[HSE06-D3//r2SCAN+rVV10] SiMe4 adsorbed on amorphous InGaZnO4 with 6.9 OH per nm², adsorbed as the whole molecule, 0.86 per square nanometre (remark: not checked against measurements; one small patch, and a learned potential made the glass; the surface is metastable, as it has a lower form): adsorption energy (negative if bound) = -0.69 eV
[rev-vdW-DF2//r2SCAN+rVV10] SiMe3Cl adsorbed on fluorinated β-Ga2O3(010), with 2.9 terminal F and 8.7 bridging F per nm², adsorbed as the whole molecule, 0.73 per square nanometre (remark: not checked against measurements; the surface is metastable, as it has a lower form; at best metastable, as a reacted form is lower in r2SCAN+rVV10): adsorption energy (negative if bound) = -0.84 eV
[RPBE-D3//r2SCAN+rVV10] benzene adsorbed on amorphous SiO2 with 4.1 Si-CH3 per nm², adsorbed as the whole molecule, 0.69 per square nanometre (remark: not checked against measurements; one small patch, and a learned potential made the glass): adsorption energy (negative if bound) = -0.60 eV
[optB88-vdW//rev-vdW-DF2] HCl adsorbed on Si-terminated ZrSi2(021) (axes c < a < b) (remark: the same calculation in rev-vdW-DF2 missed its lab check; some starts fell apart, so it may be short-lived): adsorption energy (negative if bound) = -0.25 eV
[rev-vdW-DF2//r2SCAN+rVV10] HNMe2 adsorbed on 4H-SiC(0001), with one H on each top Si atom, adsorbed as the whole molecule, 1.02 per square nanometre (remark: not checked against measurements): adsorption energy (negative if bound) = -0.24 eV
[optB88-vdW//rev-vdW-DF2] AlH3(N(CH3)3) adsorbed on Al-terminated RuAl(100) precovered with 22.3 Ru per nm², 1.07 nm² cell (remark: the same calculation in rev-vdW-DF2 missed its lab check on clean surfaces; a bond is so stretched that an adsorbate may be little more than its pieces; the program warned about an electronic state; a pose with a barely broken bond is lower; an adsorbed state may be short-lived; it may split as it lands; the layer is metastable): adsorption energy (negative if bound) = -5.48 eV, change in adsorption energy from the clean surface (positive if weaker) = -3.41 eV
[ωB97M-V//r2SCAN+rVV10] MeOH adsorbed on Si(100)-(2×1), with one Cl on each dimer atom, adsorbed as the whole molecule, 0.85 per square nanometre (remark: not checked against measurements): adsorption energy (negative if bound) = -0.21 eV
[r2SCAN+rVV10//rev-vdW-DF2] Mo(CO)₆ on CO-precovered Mo(110) (9.1 CO/nm²), cell cross-section 1.75 nm^2 (remark: the same calculation in rev-vdW-DF2 missed its lab check on clean surfaces): adsorption energy (negative if bound) = -2.86 eV, change in adsorption energy from the clean surface (positive if weaker) = 2.40 eV
[HSE06-D3//r2SCAN+rVV10] atomic Cl adsorbed on fluorinated α-Al2O3(1-102), with 8.2 terminal F and 8.2 bridging F per nm², areal density of adsorbates: 0.82 nm⁻² (remark: not checked against measurements; the surface is metastable, as it has a lower form; a bond of the surface opens): adsorption energy (negative if bound) = -0.65 eV, adsorption energy (against half a free Cl2 molecule) = 0.66 eV
[r2SCAN+rVV10//rev-vdW-DF2] RuO₄ on NH-precovered Ru(0001) (5.9 NH/nm²), cell cross-section 1.02 nm^2 (remark: the same calculation in rev-vdW-DF2 missed its lab check on clean surfaces; an adsorbed state may be short-lived): adsorption energy (negative if bound) = -4.76 eV
[RPBE] OH adsorbed on TiN(111), with a full layer of O in the places of the next N, coverage 1.08 per nm², intact (remark: not checked against measurements; an idealized termination; a bond of the surface opens): adsorption energy (negative if bound) = -3.78 eV
[HSE06-D3//r2SCAN+rVV10] atomic N adsorbed on hydroxylated bixbyite Y2O3(111), with 3.1 bridging OH per nm², areal density of adsorbates: 0.52 nm⁻² (remark: not checked against measurements; a bond of the surface opens): adsorption energy (negative if bound) = -2.06 eV, adsorption energy (against half a free N2 molecule) = 2.85 eV
[rev-vdW-DF2] TaBr₅ adsorption complex on clean Cu(111), adsorbed as the whole molecule, 1.14 per square nanometre (remark: the same calculation in r2SCAN+rVV10 missed its lab check): adsorption energy (negative if bound) = -1.78 eV
[ωB97M-V//r2SCAN+rVV10] hexafluoroacetylacetone (enol) adsorbed on amorphous Si3N4 with 4.3 NH2 and 4.3 NH per nm², coverage 0.86 per nm², intact (remark: not checked against measurements; one small patch, and a learned potential made the glass; the surface is metastable, as it has a lower form; at best metastable, as a reacted form is lower in r2SCAN+rVV10): adsorption energy (negative if bound) = -0.83 eV
[ωB97M-V//r2SCAN+rVV10] HfCp(NMe2)3 adsorbed on hydroxylated anatase TiO2(001), with 4.7 terminal OH per nm², adsorbed as the whole molecule, 0.78 per square nanometre (remark: not checked against measurements; the real surface's reconstruction is left out; at best metastable, as a reacted form is lower in r2SCAN+rVV10): adsorption energy (negative if bound) = -1.09 eV
[rev-vdW-DF2] adsorption complex of cyclo[CH₂CH₂CH₂CHCH] on the (011) plane of MnP-type RhSi terminated by Si atoms (b the shortest axis, c the longest) (remark: this method missed its lab check): adsorption energy (negative if bound) = -1.08 eV, formation energy (against CH4(g) and H2(g)) = 3.73 eV